According to RPBE on r2SCAN geometries, the recoil ejection of SiH from the surface of Si(100)-(2×1), with one NH2 and one H on each dimer, and every NH2 on the same side of the row (center-of-mass impulse on SiH along the outward normal, with its Si atom 2.28 Å below the highest atom and 3 Si-Si bonds to the substrate, cell area 1.18 nm², T = 0 K) (remark: the same calculation in r2SCAN missed its lab check on differences between elements' cohesive energies) has a neutral SiH removal energy at frozen geometry of 6.32 eV.